Simulation summary

Within r2SCAN+U, CaPd3V4O12 in R-3 is found to have a 450 nm reflectance of 25 %, a 550 nm reflectance of 26 %, a 633 nm reflectance of 25 % and a 650 nm reflectance of 26 %.

Within r2SCAN+rVV10, Au5Sb4 in I4/m, #87 is found to have a 450 nm reflectance of 65 %, a 550 nm reflectance of 70 %, a 633 nm reflectance of 72 % and a 650 nm reflectance of 72 %.

Within r2SCAN, Ir3YSi2 in P6/mmm, #191 is found to have a 450 nm reflectance of 55 %, a 550 nm reflectance of 63 %, a 633 nm reflectance of 63 % and a 650 nm reflectance of 62 %.

Within r2SCAN+rVV10, La5P4S in I4/mmm, #139 is found to have a 450 nm reflectance of 28 %, a 550 nm reflectance of 30 %, a 633 nm reflectance of 31 % and a 650 nm reflectance of 31 %.

Within r2SCAN, Ni9V2Mg in P4/mmm, #123 is found to have a 450 nm reflectance of 69 %, a 550 nm reflectance of 70 %, a 633 nm reflectance of 70 % and a 650 nm reflectance of 70 %.

Within r2SCAN, Al5Cu3Ba2 in Ibam, #72 is found to have a 450 nm reflectance of 51 %, a 550 nm reflectance of 51 %, a 633 nm reflectance of 58 % and a 650 nm reflectance of 59 %.

Within r2SCAN, Co7Mn9 in Pm-3m, #221 is found to have a 450 nm reflectance of 53 %, a 550 nm reflectance of 50 %, a 633 nm reflectance of 48 % and a 650 nm reflectance of 48 %.

InAg3Mg2 in C2/c, #15 was studied in r2SCAN, where its 450 nm reflectance equals 75 %, its 550 nm reflectance equals 78 %, its 633 nm reflectance equals 77 % and its 650 nm reflectance equals 77 %.

AuPt2B in R3m, #160 was studied in r2SCAN, where its 450 nm reflectance equals 47 %, its 550 nm reflectance equals 54 %, its 633 nm reflectance equals 57 % and its 650 nm reflectance equals 57 %.

Al5IrSc in P4/mmm, #123 was studied in r2SCAN, where its 450 nm reflectance equals 51 %, its 550 nm reflectance equals 54 %, its 633 nm reflectance equals 53 % and its 650 nm reflectance equals 53 %.

Cu3IrCa2 in R-3m, #166 was studied in r2SCAN, where its 450 nm reflectance equals 59 %, its 550 nm reflectance equals 62 %, its 633 nm reflectance equals 61 % and its 650 nm reflectance equals 60 %.

Within r2SCAN, Al2Ga6Ag in P-6m2, #187 is found to have a 450 nm reflectance of 93 %, a 550 nm reflectance of 93 %, a 633 nm reflectance of 93 % and a 650 nm reflectance of 93 %.

Within r2SCAN, IrFe3Zr2 in R-3m, #166 is found to have a 450 nm reflectance of 52 %, a 550 nm reflectance of 56 %, a 633 nm reflectance of 61 % and a 650 nm reflectance of 62 %.

Within r2SCAN, ScHfCo2 in P4/mmm is found to have a 450 nm reflectance of 49 %, a 550 nm reflectance of 45 %, a 633 nm reflectance of 42 % and a 650 nm reflectance of 42 %.

Cu2SrP2 in I4/mmm, #139 was studied in r2SCAN, where its 450 nm reflectance equals 43 %, its 550 nm reflectance equals 45 %, its 633 nm reflectance equals 43 % and its 650 nm reflectance equals 43 %.

Within r2SCAN, HfCoSi in P4/nmm is found to have a 450 nm reflectance of 38 %, a 550 nm reflectance of 52 %, a 633 nm reflectance of 62 % and a 650 nm reflectance of 64 %.

Zn2AgCu in P4/mmm, #123 was studied in r2SCAN, where its 450 nm reflectance equals 51 %, its 550 nm reflectance equals 57 %, its 633 nm reflectance equals 90 % and its 650 nm reflectance equals 92 %.

Within r2SCAN, In3PdBa in Cmcm, #63 is found to have a 450 nm reflectance of 46 %, a 550 nm reflectance of 55 %, a 633 nm reflectance of 63 % and a 650 nm reflectance of 63 %.

In5Li2 in P4/mbm, #127 was studied in r2SCAN, where its 450 nm reflectance equals 88 %, its 550 nm reflectance equals 88 %, its 633 nm reflectance equals 87 % and its 650 nm reflectance equals 87 %.

Within r2SCAN, CaPt5As in R-3 is found to have a 450 nm reflectance of 55 %, a 550 nm reflectance of 59 %, a 633 nm reflectance of 59 % and a 650 nm reflectance of 59 %.

Zn2Pd9Mo in P4/mmm, #123 was studied in r2SCAN, where its 450 nm reflectance equals 63 %, its 550 nm reflectance equals 65 %, its 633 nm reflectance equals 67 % and its 650 nm reflectance equals 68 %.

Within r2SCAN, Zn7Au4Ca3 in C2/m, #12 is found to have a 450 nm reflectance of 65 %, a 550 nm reflectance of 71 %, a 633 nm reflectance of 74 % and a 650 nm reflectance of 74 %.

YAgIn5 in P4/mmm was studied in r2SCAN, where its 450 nm reflectance equals 66 %, its 550 nm reflectance equals 69 %, its 633 nm reflectance equals 71 % and its 650 nm reflectance equals 71 %.

Sc3Zr2Zn3 in Immm was studied in r2SCAN, where its 450 nm reflectance equals 51 %, its 550 nm reflectance equals 56 %, its 633 nm reflectance equals 53 % and its 650 nm reflectance equals 53 %.

Rh7Te in Fm-3m, #225 was studied in r2SCAN, where its 450 nm reflectance equals 71 %, its 550 nm reflectance equals 73 %, its 633 nm reflectance equals 74 % and its 650 nm reflectance equals 74 %.

SnAg4Mg2 in Immm, #71 was studied in r2SCAN, where its 450 nm reflectance equals 68 %, its 550 nm reflectance equals 68 %, its 633 nm reflectance equals 68 % and its 650 nm reflectance equals 69 %.

PdRhLaAs2 in P4/nmm, #129 was studied in r2SCAN, where its 450 nm reflectance equals 41 %, its 550 nm reflectance equals 35 %, its 633 nm reflectance equals 42 % and its 650 nm reflectance equals 44 %.

Within r2SCAN, Sn4Y in Imma, #74 is found to have a 450 nm reflectance of 70 %, a 550 nm reflectance of 74 %, a 633 nm reflectance of 76 % and a 650 nm reflectance of 77 %.

IST (In3SbTe2) in P-3m1, #164 was studied in r2SCAN+rVV10, where its 450 nm reflectance equals 60 %, its 550 nm reflectance equals 58 %, its 633 nm reflectance equals 50 % and its 650 nm reflectance equals 49 %.

Au2CaBaGe2 in P-3m1, #164 was studied in r2SCAN, where its 450 nm reflectance equals 52 %, its 550 nm reflectance equals 48 %, its 633 nm reflectance equals 41 % and its 650 nm reflectance equals 39 %.

Cu5Ni in Cm, #8 was studied in r2SCAN, where its 450 nm reflectance equals 60 %, its 550 nm reflectance equals 65 %, its 633 nm reflectance equals 69 % and its 650 nm reflectance equals 69 %.

Within r2SCAN+rVV10, Y5ZrSb6 in C2/m is found to have a 450 nm reflectance of 40 %, a 550 nm reflectance of 41 %, a 633 nm reflectance of 42 % and a 650 nm reflectance of 42 %.